Simulation summary

Within r2SCAN, N_O in amorphous In-Ga-Zn-O (In:Ga:Zn = 2:3:1) (in place of an O atom that was bonded to two Ga (1.87, 2.04 Å) and two In (2.26, 2.41 Å)) (remark: a learned potential made the glass; not checked against measurements, and a related check on crystals missed; a single hole may be bound too weakly; one site in one model; may include the glass's own relaxation) is found to have an E_CBM - E(+/0) of 1.20 eV, an E_CBM - E(0/-) of 0.92 eV, an E(+/0) - E_VBM of 0.36 eV and an E(0/-) - E_VBM of 0.64 eV.
Within HISS, an interstitial boron atom in zinc-blende SiGe in F-43m, cubic (alloy with ordered site occupancy, spin-only moment 1 μ_B at charge state 0, 0 μ_B at charge state -1, higher-energy metastable configuration at charge state 0) (remark: one charge is never the lowest (negative U); such values missed their lab check) is found to have a vertical PL energy, conduction band electron captured by the defect at q = 0 of 0.27 eV, a vertical absorption energy for exciting an electron from the defect at charge -1 to the conduction band of 0.93 eV, an E_em^vert (h⁺ capture, initial q = -1) of 0.42 eV and an optical ionization energy (vertical) for hole detrapping from charge 0 of 1.08 eV.
B on Si's site in α-quartz SiO2 in P3221 (charge +1, spin 1, about C2 symmetry, nucleus: B with 4 O at 1.41 to 1.47 Å, part of the defect, 1.47 Å from the atom with the most spin) was studied in HSE06 (remark: a lower, rearranged state exists; HSE06, which gave the structure, may spread the hole too far; in a test radical the isotropic part was over 25% off the all-electron value), where its boron-11 hyperfine tensor eigenvalue closest to zero equals -16.0 MHz, its principal ¹¹B hyperfine coupling constant with the second-largest absolute value equals -18.7 MHz, its ¹¹B hyperfine tensor eigenvalue of largest magnitude equals -19.7 MHz and its core-polarization contribution to the ¹¹B isotropic hyperfine coupling constant equals 2.04 MHz.
Within optB88-vdW//r2SCAN+rVV10, TiCl4 adsorbed on a full inhibitor layer of acetic acid (bound by AcOH → C2H3O2* + ½ H2; 5.6 per nm²), less one molecule per cell, on bare TiN(100) slab (1.78 nm² supercell) (remark: not checked against measurements) is found to have an adsorption energy for molecular (undissociated) adsorption, negative if favorable of -1.70 eV.
Within HSE06, substitutional indium on the hafnium site next to an oxygen vacancy in monoclinic HfO2 in P21/c, monoclinic (O site in a shell of 3 Hf, mean radius 2.08 Å, charge states -1 and -2 with net moments of 0 μB and 1 μB respectively) (remark: such energies were too low in their lab check) is found to have a vertical absorption energy for exciting an electron from the defect at charge -2 to the conduction band of 1.13 eV.
A free-standing 1.85 nm thick (100) film of Ag in Fm-3m, cubic (9-monolayer film, J ∥ [001], 300 K) was studied in PBEsol on rescaled r2SCAN geometries (remark: not checked against measurements), where its ballistic Landauer conductance per unit width at μ − E_F = -0.2 eV equals 19.1 G₀/nm, its ballistic Landauer conductance per unit width at μ − E_F = -0.1 eV equals 18.9 G₀/nm, its ballistic Landauer conductance per unit width at μ − E_F = +0.1 eV equals 19.9 G₀/nm and its ballistic Landauer conductance per unit width at μ − E_F = +0.2 eV equals 20.5 G₀/nm.
F⁻ formation from gaseous BF(OH) by electron-induced ion-pair dissociation, leaving B(OH)⁺ was studied in CCSD(T)//ωB97X-D3(BJ) (remark: not checked against measurements), where its thermodynamic energy threshold E_thr at 0 K equals 11.39 eV.
The reaction SnH2* + F* + SiH4(g) → SnH3* + SiH3F(g) at a top Sn atom (originally bonded to 5 O and 1 F) on fluorinated rutile SnO2(110), with 9.3 F per nm² (1.29 nm² cell) was studied in r2SCAN+rVV10 (remark: not checked against measurements; a state may be metastable; sensitive to the slab's thickness), where its reaction energy of the ligand's uptake equals 1.10 eV.
C5H5 adsorbed on Co(0001) (surface cell area 0.85 nm²) was studied in rev-vdW-DF2 (remark: not checked against measurements), where its average formation energy per adsorbate with respect to CH4 and H2 gases, 1.2 adsorbates/nm² equals 4.25 eV, its average formation energy per adsorbate with respect to CH4 and H2 gases, 2.4 adsorbates/nm² equals 4.44 eV and its average formation energy per adsorbate with respect to CH4 and H2 gases, 3.5 adsorbates/nm² equals 4.70 eV.
Within r2SCAN+rVV10//rev-vdW-DF2, the reaction CHNH* → CNH* + H* on Si-terminated Mo5Si3(110) (remark: not checked against measurements) is found to have a ΔE_r (each adsorbed species calculated separately) of 0.39 eV.
the gas-phase dissociation SnMe2(OMe)2⁺ → SnMe(OMe)2 + CH3⁺ was studied in ωB97M-V//ωB97X-D3(BJ) (remark: not checked against measurements), where its dissociation energy (T = 0 K) equals 3.95 eV.
An oxygen divacancy in zircon (ZrSiO4) (lowest-energy configuration for each charge state) was studied in HSE06 (remark: the supercell may bias an open shell's anisotropy; not checked against measurements), where its formation energy change ΔE_form at the VBM for defect charge +1 and a -1.5% hydrostatic change in cell volume equals -63 meV, its formation energy change ΔE_form at the VBM for defect charge +1 and a +1.5% hydrostatic change in cell volume equals 48 meV, its formation enthalpy change of the defect in charge state +1 with -2% equibiaxial strain in the (001) plane, Fermi energy at the valence-band edge equals -22 meV, its formation enthalpy change of the defect in charge state +1 with +2% equibiaxial strain in the (001) plane, Fermi energy at the valence-band edge equals -59 meV, its formation energy at -1% strain under [100] uniaxial stress relative to the unstrained crystal, charge state +1, energetically most favourable orientation, Fermi level at the valence band maximum equals -26 meV and its formation energy at +1% strain under [100] uniaxial stress relative to the unstrained crystal, charge state +1, energetically most favourable orientation, Fermi level at the valence band maximum equals -45 meV.
Al(CH3)Cl adsorbed on the Mo(110) surface was studied in RPBE//rev-vdW-DF2 (remark: the same calculation in rev-vdW-DF2 missed its lab check; a pose with a barely broken bond is lower; some starts fell apart, so it may be short-lived), where its E_f (vs. Al(s), CH4(g), HCl(g), H2(g)) equals -1.13 eV.
A Zn atom (bonded to 4 O; 2.88 Å from the defect) at interstitial H (charge -1; as H on metal; nearest metals In at 1.9 Å, In at 2.1 Å, In at 2.8 Å, In at 2.8 Å and Zn at 2.9 Å) in a-InGaZnO4 at a low density of 4.75 g/cm³ was studied in HSE06 on r2SCAN geometries (remark: such values missed their lab check; a learned potential made the glass; the structure isn't a minimum in HSE06; usually not the lowest form at this charge), where its nuclear quadrupole coupling constant C_Q of ⁶⁷Zn equals 29.5 MHz.
gaseous MoCpCl(CO) (name: carbonylchloro(cyclopentadienyl)molybdenum) was studied in r2SCAN-D4//ωB97X-D3(BJ) (remark: not checked against measurements; a ground state's spin is unsure), where its adiabatic ionisation potential (AIP) equals 6.97 eV.
As on O's site in wurtzite ZnO in P63mc (charge -1, no free-carrier scattering, 1e20 defects/cm³, 300 K, relaxation-time approximation) was studied in r2SCAN + T-matrix and Boltzmann transport (remark: this method missed its lab check on dopants that give free carriers; the defect's scattering is probably a little low), where its frequency at which the cumulative κ_L reaches 50% of its total equals 2.4 THz and its MFP at the 50% point of the phonon thermal conductivity accumulation function equals 49 nm.
Interstitial As in zinc-blende ZnSe in F-43m was studied in DD-RSH-CAM (remark: a lower state may be missing; a charge may not be stable; this method missed its lab check), where its E(+/0) - E_VBM equals 1.89 eV, its E_CBM - E(+/0) equals 1.19 eV, its E(0/-) - E_VBM equals 1.96 eV and its E_CBM - E(0/-) equals 1.12 eV.
gaseous Ir2(C3H3N2)2(CO)4 (C3H3N2 has SMILES c1cn[n-]c1) (from the crystal with space group Pnma, 4 formula units per primitive cell, hypothetical packing copied from the Rh analogue) was studied in rev-vdW-DF2, where its net dipole moment equals 3.87 D, its d_avg(Ir–C) equals 1.863 Å and its d_avg(Ir–N) equals 2.077 Å.
Substitutional ruthenium on the titanium site in TiSi2 in Fddd, orthorhombic was studied in PBEsol on r2SCAN geometries (remark: not checked against measurements), where its heat of solution of ruthenium (references: bulk Ru and bulk Ti) equals 0.40 eV.
Within HSE06 on r2SCAN+rVV10 geometries, antiparallel bilayer PtS2 with AbC AcB stacking (stacking read from the bottom up, capitals denote anions, perpendicular displacement field D/ε0, positive from bottom to top, ions clamped) (remark: not checked against measurements) is found to have a theoretical band gap E_g under a -2 V/nm external electric field of 1.904 eV, a theoretical band gap E_g under a 0 V/nm external electric field of 1.944 eV and a theoretical band gap E_g under a 2 V/nm external electric field of 1.944 eV.
Within ωB97X-D3(BJ), the formation of Ti(SiH2Cl)(CH3)Cl2 from Ti(CH3)Cl3 and SiH2 via gas-phase insertion is found to have a Hirshfeld (stockholder) charge of titanium in the product of 0.39 e and a Hirshfeld (stockholder) charge of silicon in the product of 0.20 e.
A vacancy of Ge next to interstitial O in diamond-cubic Ge in Fd-3m (at the measured lattice, charge -1, spin 1/2, about Cs symmetry, nucleus: Ge with 3 Ge at 2.46 to 2.55 Å, 3.19 Å from the atom with the most spin) was studied in HSE06 (remark: probably depends on the cell's size; sensitive to the k-mesh; the isotropic part lacks core polarization), where its isotropic ⁷³Ge hyperfine constant equals -249 MHz and its ⁷³Ge axial hyperfine parameter b (defined by A∥ = a + 2b) equals -6.42 MHz.
Within r2SCAN-D4//ωB97X-D3(BJ), the formation of the AsO2⁺/OH⁻ ion pair in electron collisions with free AsO2(OH) molecules (remark: not checked against measurements) is found to have a thermodynamic energy threshold E_thr at 0 K of 12.23 eV.
The band of the Si-H stretch of SiH bonded to three Si (one mode per cell) at the reacting site after the step Si-H* + HfBr4 → Si-HfBr3* + HBr on (2×1)-reconstructed Si(100) surface with each dimer atom capped by a single H (cell area 1.2 nm²) was studied in rev-vdW-DF2 (remark: the product may have lower forms), where its harmonic wavenumber equals 2105 cm⁻¹.